Computed values

chalcopyrite ZnSiP2 (I-42d), Pt substituting for Zn, 25% Pt by DFT (PBEsol) -> cell parameter a 5.369 Å, c-axis lattice parameter 10.38 Å, average distance from the dopant site to its 4 nearest neighbors 2.308 Å, change in average atomic volume -0.308 %
rhombohedral BaNiCu₂ (R3̄m) by DFT (r2SCAN) -> cell parameter a 4.180 Å, c-axis lattice parameter 16.32 Å, ρ_calc 6.521 g/cm³, average nearest-neighbor distance 2.578 Å, closest atom–atom distance 2.432 Å
triclinic ordered Sn₀.₄Ge₀.₂Si₀.₄ (P1̄) by DFT (r2SCAN) -> cell parameter a 4.178 Å, lattice parameter b 5.967 Å, c-axis lattice parameter 11.03 Å
tetragonal MgGeP₂ (I4̄2d), Ga substitutional on Ge (GaGe), 1 in every 10 substituted by DFT (r2SCAN) -> cell parameter a 5.767 Å, c-axis lattice parameter 10.62 Å, average distance from the dopant site to its 4 nearest neighbors 2.357 Å, change in average atomic volume 0.123 %
In6GaP3As4 (R3m) by DFT (r2SCAN) -> cell parameter a 4.215 Å, c-axis lattice parameter 72.30 Å
trigonal Ba₃AlSn₂O₉ (P3̄m1) by DFT (r2SCAN) -> cell parameter a 5.741 Å, c-axis lattice parameter 7.041 Å
In3GaP2As2 (P-4m2) by DFT (r2SCAN) -> cell parameter a 4.161 Å, c-axis lattice parameter 23.67 Å
monoclinic BaW₂O₆ (C2/m) by DFT (r2SCAN) -> cell parameter a 5.085 Å, lattice parameter b 8.892 Å, c-axis lattice parameter 6.053 Å